compound	system	functional	remark	Ta 4f7/2 BE shift from the substrate signal [eV]	initial-state contribution to the Ta 4f7/2 core-level shift relative to the substrate peak [eV]	screening component of the substrate-referenced tantalum 4f7/2 binding-energy shift [eV]
structurally distorted (100)-oriented cubic TaN with a bare surface	surface Ta atom (bonded to 5 N, and to Cl of the adsorbate; 0.7 Å below the adsorbate-free surface's top heavy atom; one of 2 alike) beside intact adsorbed MoOCl4, coverage = 0.65/nm2	r²SCAN ΔSCF on r²SCAN+rVV10 geometries	its lab check passed, but had no case like this; the thin slab distorts; the surface is metastable, as it has a lower form; partly dissociated, with a bond stretched by over 18%; the slab is probably too thin, so it may be 0.4 eV off; at best metastable, as a reacted form is lower	0.08	-0.01	0.09